First-principles data

- AlNO$_4$ in Pca2$_1$: r²SCAN+rVV10 energy of formation -1.49 eV/atom
- bismuth niobium oxide BiNb$_2$O$_7$ in P2: r²SCAN+rVV10 energy of formation -2.38 eV/atom
- TiCr2GaC2 in P63/mmc: r2SCAN meta-GGA energy of formation -0.44 eV/atom
- BClK$_4$N$_2$ in P2$_1$/m: r2SCAN meta-GGA energy of formation -0.93 eV/atom
- platinum gold oxide PtAu$_2$O$_5$ in P2$_1$/c: r²SCAN+rVV10 energy of formation -0.32 eV/atom
- CrCu$_5$FeO$_{13}$Sc$_5$ in P3m1: r²SCAN+U energy of formation -2.53 eV/atom
- beryllium aluminum vanadium oxide Be$_3$AlV$_2$O$_8$ in P2$_1$/m: r²SCAN+U energy of formation -2.82 eV/atom
- tungsten oxide W$_5$O$_{12}$ in Pbcn: r²SCAN+U energy of formation -2.03 eV/atom
- LaMg2MnGaP4 in Pnma: r²SCAN+rVV10 energy of formation -0.84 eV/atom
- titanium ruthenium gallium germanide Ti$_3$RuGa$_2$Ge$_3$ in I4mm: r2SCAN meta-GGA energy of formation -0.27 eV/atom
- As$_6$Ca$_4$O$_{19}$ in I23: HSEsol energy of formation -1.97 eV/atom
- NbS$_3$Sb in Pnma: optB86b-vdW energy of formation -0.76 eV/atom
- La3Co2C3 in I4/mmm: r2SCAN meta-GGA energy of formation -0.11 eV/atom
- calcium zirconium oxide Ca$_3$ZrO$_5$ in Pm: r2SCAN meta-GGA energy of formation -3.40 eV/atom
- sillenite Bi$_{25}$FeO$_{40}$ in P23: r²SCAN+U energy of formation -1.36 eV/atom
- cobalt gallium selenide CoGaSe$_3$ in Cmc2$_1$: r²SCAN+rVV10 energy of formation -0.45 eV/atom
- tin carbide SnC in P$\bar{1}$: r²SCAN+rVV10 energy of formation 0.07 eV/atom
- strontium magnesium indium nitride Sr$_2$MgIn$_2$N$_4$ in C2/m: r2SCAN meta-GGA energy of formation -0.57 eV/atom
- ClPSi$_3$ in C2/m: r²SCAN+rVV10 energy of formation -0.39 eV/atom
- indium gallium sulfide InGaS in P4/nmm: r²SCAN+rVV10 energy of formation -0.34 eV/atom
- manganese iron nitride MnFe$_4$N$_5$ in I4/m: r2SCAN meta-GGA energy of formation -0.04 eV/atom
- magnesium gallium carbide MgGa$_2$C$_2$ in P$\bar{3}$m1: r2SCAN meta-GGA energy of formation 0.28 eV/atom
- aluminum tungsten telluride Al$_2$WTe$_4$ in P422: r²SCAN+rVV10 energy of formation -0.18 eV/atom
- α-B$_3$LaO$_6$, treated as non-magnetic: r2SCAN meta-GGA energy of formation -2.98 eV/atom